{"compound": "orthorhombic ZrSe₃", "space_group": "Cmcm", "system": "-3% (010) biaxial strain, out-of-plane dimension fixed", "method": "GFN1-xTB (tight binding)", "density of states within about 0.2 eV of the Fermi level [states/eV per atom]": 0.547, "energy relative to the unstrained cell [meV/atom]": 11.57, "mean in-plane stress, positive in tension [GPa]": -4.446}
{"compound": "hexagonal Hf₃Rh₂CoAl₃", "space_group": "P-62m", "method": "DFT-LDA", "density of states within about 0.2 eV of the Fermi level [states/eV per atom]": 0.685}
{"compound": "tetragonal MnFe₅Ga₄", "space_group": "P4/mmm", "system": "under +3.38% shear between [100] and [001]", "method": "HSE", "density of states within about 0.2 eV of the Fermi level [states/eV per atom]": 0.263, "spin polarisation near the Fermi level [%]": -13.00, "largest spin moment on one atom [μB]": 4.016, "energy relative to the unstrained cell [meV/atom]": 11.14, "shear stress [GPa]": 1.308}
{"compound": "cubic Ti₆CoBi", "space_group": "Pm-3", "system": "at 6 GPa", "method": "r²SCAN", "remark": "doubtful: the average over energy may be far from the value at the Fermi level itself, and can even change the other way", "density of states within about 0.2 eV of the Fermi level [states/eV per atom]": 0.982}